Simulation summary

An In atom (bonded to 6 O at 2.13 to 2.29 Å) in In2O3 with an amorphous structure (defect-free, quenched sample 2) was studied in DFT (r2SCAN) (remark: such values missed their lab check, which had only other elements; a learned potential made the glass), where its ¹¹⁵In NMR quadrupolar coupling parameter C_Q equals -200 MHz and its asymmetry η_Q of the quadrupole coupling tensor equals 0.39.
An O atom (bonded to 1 In and 3 Zn; 2.95 Å from the defect) at interstitial H (charge -1; as a hydroxyl; nearest metals Zn at 2.4 Å, Zn at 2.4 Å, Zn at 2.5 Å, In at 2.7 Å and In at 3.0 Å) in amorphous indium-zinc oxide (1:1 In:Zn) was studied in DFT (r2SCAN) (remark: such values missed their lab check; a learned potential made the glass; it may ionize in a larger cell; metals trap two of the electrons, and in HSE06 such forms are almost never as stable as charge +1), where its oxygen-17 quadrupolar coupling C_Q equals 2.92 MHz and its asymmetry η_Q of the quadrupole coupling tensor equals 0.24.
Within LDA on r2SCAN geometries, the antiphase domain boundary on (110) in GaRu in Pm-3m, #221 (with a shift of 1/2[1-11], after sliding sideways from the ideal structure) (remark: the same calculation in r2SCAN missed its lab check) is found to have a fault energy per unit area of 336 mJ/m².
Within r2SCAN-D4//ωB97X-D3(BJ), gaseous ReMe (name: methylrhenium) is found to have a vertical IP of 6.82 eV.
Within PBEsol on HSE06 geometries, the complex formed by Sn substituting for Zn and a Zn vacancy in wurtzite OZn in P63mc, #186 (charge +1, spin 1/2, about C1 symmetry, nucleus: Zn with 4 O at 1.93 to 2.00 Å, 2.0 Å from the atom with the most spin) is found to have a quadrupole coupling constant of ⁶⁷Zn of 12.7 MHz and a Voronoi spin population of the atom of 0.014 electrons.
Within ωB97M-V/SMD//B3LYP-D4 with no outer waters and a literature proton hydration energy, [Ni(H2O)6]²⁺(aq) ⇌ [Ni(OH)(H2O)5]⁺(aq) + H⁺(aq) (remark: this method missed its lab check; the method's mean absolute error on like measurements is 4.1 log units) is found to have a pK_a at 25 °C of 8.0 and a standard-state reaction Gibbs free energy (25 °C) of 45.4 kJ/mol.
Within r2SCAN+rVV10, the reaction Si-Si + HCl → Si-Cl + H-Si of one molecule with one Si-Si bond in hydrogenated amorphous silicon carbide (SiC:H) with 42% H (modelled as Si40C44H60) (at one 2.39 Å bond picked as typical, with the attacked Si bonded to 1 H, 2 C and 1 Si, and the leaving Si to 2 C and 2 Si at angles of 95°, 115° and 130° to the bond, at the transition state) (remark: the glass is a bond-switching model; the highest of 2 saddles) is found to have an imaginary-mode wavenumber with the rest of the host held rigid of 948 cm^-1, a Si–Si distance between the attacked center and the leaving atom of 2.58 Å, a Si(attacked)–Cl(molecule) distance of 2.91 Å, a distance d(Cl–H) between the molecule's Cl and the H being transferred of 1.80 Å and a separation between the departing silicon and the hydrogen being transferred of 1.98 Å.
CHCHCHCC adsorbed on Al-terminated RuAl(100) was studied in optB88-vdW//rev-vdW-DF2 (remark: the same calculation in rev-vdW-DF2 missed its lab check), where its E_f (vs. CH4(g), H2(g)) equals 6.68 eV.
Within scalar-relativistic MP2, a free pair of neutral lithium and cobalt atoms (lowest electronic state found, head-on collision, by centre-of-mass energy) (remark: not checked against measurements) is found to have a closest-approach distance at 1 eV of 1.507 Å, a closest-approach distance at 3 eV of 1.316 Å, a closest-approach distance at 10 eV of 1.050 Å, a closest-approach distance at 30 eV of 0.821 Å, a closest-approach distance at 100 eV of 0.603 Å and a closest-approach distance at 300 eV of 0.4151 Å.
Within ωB97M-V/SMD//B3LYP-D4, the scission of the Si-N bond of Si(NHSiH3)2F-NHSiH3 (a Si3N4 model cluster) by H2F3⁻ in aqueous solution (3 further explicit waters, etchant at 1 mol/L, associative path) (remark: this method missed its lab check; ωB97M-V's Si-N barriers are far below those from measured etch rates) is found to have a ΔG‡(25 °C, largest rise from reactants or any earlier minimum) of 43.5 kJ/mol, a log10 of the Eyring rate constant per bond (s⁻¹) at 25 °C and 1 M etchant of 5.2 and a log10 k_Eyring (second order, per bond, k in L mol⁻¹ s⁻¹, dilute limit, 25 °C) of 5.2.
An O atom (bonded to 3 In and 1 Zn; 2.54 Å from the defect) at an O vacancy holding two H (charge 0; as two H on metals; the missing O was bonded to 2 In and 2 Zn; nearest metals In at 1.9 Å, In at 2.2 Å, Zn at 2.3 Å, Zn at 2.3 Å and Ga at 3.4 Å) in InGaZnO4 (amorphous, low density, 5.24 g/cm³) was studied in HSE06 on r2SCAN geometries (remark: such values missed their lab check; a learned potential made the glass), where its oxygen-17 quadrupolar coupling C_Q equals 1.87 MHz.
a 5-layer stack of WS2 in AbA CaC BcB CaC AbA stacking (sites lettered from the bottom, anions in capitals) was studied in HSE06-D3(BJ) on r2SCAN+rVV10 geometries (remark: not checked against measurements), where its electrostatic potential of the top vacuum region relative to the bottom one equals 0.0 mV and its out-of-plane polarization P_2D (positive upward) equals 0.000 pC/m.
Within DFT (r2SCAN), Cu substituting for Ta in CTa2 in P-3m1, #164 is found to have a Cu site moment, m(Cu) of 0.0 Bohr magnetons, a V_rel of -2.7 Å3, a minimum Cu-C distance of 2.32 Å and a minimum Cu-Ta distance of 2.91 Å.
Li substituting for In in zincblende AsIn (charge -2, no free-carrier scattering, 1e20 defects/cm³) was studied in r2SCAN + T-matrix and Boltzmann transport (remark: this method missed its lab check on dopants that give free carriers; the defect's scattering is probably a little low; the change in the bonds probably reaches beyond the atoms calculated; the host's gap nearly or wholly closes in this functional), where its mean phonon-defect scattering rate τ⁻¹ at 0.5 THz from the force-constant perturbation V_K alone equals 0.18 ns⁻¹, its mean phonon-defect scattering rate τ⁻¹ at 1 THz from the force-constant perturbation V_K alone equals 7.9 ns⁻¹, its mean phonon-defect scattering rate τ⁻¹ at 1.5 THz from the force-constant perturbation V_K alone equals 50 ns⁻¹ and its mean phonon-defect scattering rate τ⁻¹ at 2 THz from the force-constant perturbation V_K alone equals 42 ns⁻¹.
the reaction CCCCC* → CCCC* + C* on Al/Sc-terminated Al3Sc(111) was studied in RPBE//rev-vdW-DF2, where its activation energy from the adsorbed reactant equals 1.63 eV.
Within r2SCAN+rVV10, H2S adsorbed on bare TiN(111), ending in Ti (coverage 1.08 per nm², intact) (remark: the slab's magnetism is unchecked; the slab's magnetism is probably much exaggerated; at best metastable, as a reacted form is lower in r2SCAN+rVV10) is found to have a net charge of the adsorbed species by Bader partitioning of -0.53 e, a work function change upon adsorption of -0.59 eV and an adsorbate magnetic moment, Hirshfeld spin analysis, magnitude of 0.02 Bohr magnetons.
Within ωB97M-V/SMD//B3LYP-D4, the aqueous oxidation of the Si-H bond of Si(OSiH3)3-H (a cluster model of silicon's native oxide) by H2O2 with NH3 (3 further explicit waters, etchant at 1 mol/L, its parts already together, multistep oxidation) (remark: this method missed its lab check) is found to have a G_rel of the reactant complex (RC) at 25 °C, with the infinitely separated reactants set to zero of 35.8 kJ/mol, a ΔG‡(TS1) vs. separated reactants (Si–O formation, 25 °C) of 66.5 kJ/mol, a G_rel of the intermediate (adduct, 25 °C, separated reactants as reference) of 33.3 kJ/mol, a Gibbs free energy of TS2 (H–O bond formation, Si–H and O–O bond cleavage) relative to the separated reactants at 25 °C of 91.0 kJ/mol and a Gibbs energy ΔG of the post-reactive complex relative to the reactants at infinite separation (25 °C) of -434.2 kJ/mol.
SiH2N(C(CH3)(NCH3))(CH3) adsorbed on Co(0001) was studied in rev-vdW-DF2, where its net charge of the adsorbed species by Bader analysis equals -0.08 e, its ΔΦ upon adsorption (1 adsorbate per 0.85 nm²) equals -1.77 eV and its maximum harmonic vibrational wavenumber of the adsorbate equals 3082 cm^-1.
Sn(NMe2)4 adsorbed on bare NiAl(110) (coverage 1.08 per nm², intact) was studied in r2SCAN+rVV10 (remark: this method missed its lab check; partly dissociated, with a bond stretched by over 18%), where its adsorption energy (negative if bound) equals -3.33 eV.
Within LAK on r2SCAN geometries, an O atom (bonded to 2 In and 2 Zn; 3.41 Å from the defect) at an O vacancy (charge +2; the missing O was bonded to 3 In and 1 Zn; nearest metals In at 2.0 Å, In at 2.2 Å, In at 2.6 Å, Zn at 2.8 Å and Zn at 2.9 Å) in amorphous indium-zinc oxide (1:3 In:Zn) (remark: such values missed their lab check; a learned potential made the glass; includes a lasting rearrangement of the glass) is found to have an oxygen-17 quadrupolar coupling C_Q of 3.31 MHz.
Within rev-vdW-DF2//r2SCAN+rVV10, the reaction OH(surface) + 1/2 Cl2(g) → Cl(surface) + 1/2 O2(g) + 1/2 H2(g) on Cl-substituted, OH-terminated amorphous Al2O3 (rearranged, 3.6 OH nm⁻² replaced) (1.11 nm² cell) (remark: not checked against measurements; a rebuilt layer, which a real surface needn't reach; one patch of a glass that a learned potential made) is found to have an average ΔE of reaction over the coverage range from zero to the present coverage of 1.51 eV.
Within rev-vdW-DF2, HCOOH* dissociation into HCO* and OH* on Rh(111) (remark: this method missed its lab check) is found to have an activation energy from the adsorbed reactant of 0.52 eV and a TS energy vs. gas-phase reactant of -0.22 eV.
Within HSE06-D3(BJ)//r2SCAN+rVV10, the reaction O-H* + Mo(cht)(CO)3 → O-Mo(CO)3(cht·H)* (Mo(cht)(CO)3 = tricarbonyl(cycloheptatriene)molybdenum) at a full inhibitor layer of bis(dimethylamino)dimethylsilane (bound by SiMe2(NMe2)2 + H* → SiC4H12N* + C2H7N; 2.1 per nm²), less one molecule per cell, on non-crystalline SiO2 with 4.1 surface OH groups per square nanometer (1.45 nm² cell) (remark: not checked against measurements; one patch of a glass that a learned potential made; the reference layer relaxed to a lower form; the slab has a lower form) is found to have an energy of the adsorbed products relative to the separated reactants of -0.22 eV.
Within HISS, an O-O dimer formed by self-trapped holes (peroxide, defect charge +2) in an amorphous oxide with cation ratio In:Ga:Zn = 1:1:2 (remark: a learned potential made the glass; not checked against measurements, and a related check on crystals missed) is found to have a (+2/0) transition level standard deviation over sites at the upper edge of the valence band of 0.11 eV and a s.d. across sites at the valence band maximum of the transition energy level ε(+2/0), with the VBM as the energy zero of 0.09 eV.
Within LAK on r2SCAN geometries, an O atom (bonded to 1 In and 2 Ga; 3.92 Å from the defect) at interstitial H (charge +1; as a hydroxyl; nearest metals Ga at 2.4 Å, Ga at 2.5 Å, Ga at 2.8 Å, Ga at 2.8 Å and In at 3.2 Å) in a-In–Ga–Zn–O with cation ratio In:Ga:Zn = 2:3:1 (remark: such values missed their lab check; a learned potential made the glass) is found to have an oxygen-17 quadrupolar coupling C_Q of 4.56 MHz.
Within rev-vdW-DF2, SiH3Cl adsorbed on RhSi(011) (MnP type, b < a < c setting) with Si termination (remark: this method missed its lab check on binding energies; some starts fell apart, so it may be short-lived) is found to have a Gibbs free energy change on adsorption (harmonic) at 200 °C and 10 Pa of 0.55 eV, a Gibbs free energy change on adsorption (harmonic) at 300 °C and 10 Pa of 0.78 eV and a Gibbs free energy change on adsorption (harmonic) at 400 °C and 10 Pa of 1.01 eV.
the ZrSe2(1L)/Ga2Se3(1L) stack (polar Ga2Se3, α-In2Se3 prototype) (1×1 on 1×1 cells, the polar layer strained to fit, the polar layer's dipole away from ZrSe2, which lies on its sixfold side) was studied in HSE06 on r2SCAN+rVV10 geometries (remark: not checked against measurements), where its E_VBM(Γ) − E_vac (top side) equals -6.202 eV, its VBM weight on layer 1 from the bottom equals 0.00 %, its VBM weight on layer 2 from the bottom equals 100 %, its M-point conduction-band minimum (CBM) measured from the upper-surface vacuum level equals -5.041 eV, its wavefunction weight on layer 1 from the bottom at the conduction band edge E_c equals 9 % and its wavefunction weight on layer 2 from the bottom at the conduction band edge E_c equals 91 %.
Y/Ta co-substituted rutile TiO2 (1 Y and 1 Ta per 16 f.u., each replacing one Ti) (lowest arrangement found, stress-free, space group Cm, the ideal rutile cell's axes a ≤ b) was studied in PBEsol on r2SCAN+rVV10 geometries (remark: not checked against measurements; the rutile cell can't hold a distortion that may lower it), where its average titanium Born charge along a equals 6.14 e, its ⟨Z*_bb⟩ of Ti equals 6.14 e, its average Born effective charge of Ti along the c axis equals 7.35 e, its average yttrium Born charge along a equals 4.43 e, its ⟨Z*_bb⟩ of Y equals 4.43 e and its average Born effective charge of Y along the c axis equals 4.95 e.
Within DFT (r2SCAN), DB_N (back bonds to two Si) near the Si(001)/SiO2 interface (nitrided SiO2) (1.9 Å into the amorphous SiO2 from interface 2, total charge 0, reaction: N• + H2 → N-H + H) (remark: one path at one site in one model; the released atom ends up bonded, not free; only H's modes are counted; not checked against measurements) is found to have a zero-point vibrational energy (ZPVE) correction to the forward barrier height, with H of -0.035 eV, a zero-point vibrational energy (ZPVE) correction to the forward barrier height, deuterium case of -0.025 eV, a zero-point energy correction to the reverse barrier for hydrogen of -0.117 eV, a ΔZPE‡_rev (D) of -0.083 eV, a reaction ZPE change, products minus reactants, with ¹H of 0.082 eV and a difference in zero-point energy between products and reactants, with deuterium of 0.058 eV.
The etch step *Zr + *OH + HBr(g) → *Zr-Br + H2O(g) (HBr turning OH into H2O) on hydroxylated monoclinic ZrO2(001), with 7.5 bridging OH per nm² (1.07 nm² cell) was studied in r2SCAN+rVV10, where its E_HOMO − E_vac of the slab before reaction equals -7.10 eV, its E_LUMO − E_vac of the slab before reaction equals -2.71 eV, its highest occupied orbital energy ε_HOMO of the slab relative to E_vac (post-step, any volatile product removed) equals -6.71 eV and its lowest unoccupied eigenvalue of the reacted slab, referenced to the vacuum level, with no gas-phase products present equals -3.21 eV.
Within r2SCAN+rVV10, the reaction GeH4(g) + Cl* → GeH3* + HCl(g) (exchange with a surface group; the two bonds swap partners) at a surface Ge atom on Cl-terminated Ge(110) (1.36 nm² cell) (remark: not checked against measurements; includes the strain of a crowded layer) is found to have an energy of adsorption before reaction, with negative values for bound states of -0.20 eV and an energy of the separated products relative to the separated reactants of -0.04 eV.
The reaction Ti-O + H2O → Ti-OH + H-O of one molecule with one Ti-O bond in amorphous TiO2 (at one 2.02 Å bond picked as typical, with the attacked Ti bonded to 6 O, and the leaving O to 3 Ti at angles of 101° and 138° to the bond) was studied in PBE0-D3(BJ) on r2SCAN+rVV10 geometries (remark: a learned potential made the glass), where its computed zone-centre energy gap of the cell prior to the molecule's arrival equals 4.96 eV and its computed reactant-state energy gap of the cell at the Gamma point (molecule alongside) equals 4.83 eV.